Crystal, Symmetry, Method, Remark, Formation energy from the elements [eV per atom]
Ni₂Pt₅Fe₃, #10, PBEsol, -, -0.2
Ru₅Nb₂Ti₃, #123, SOGGA, doubtful: it includes the strain energy of another functional's geometry, -0.5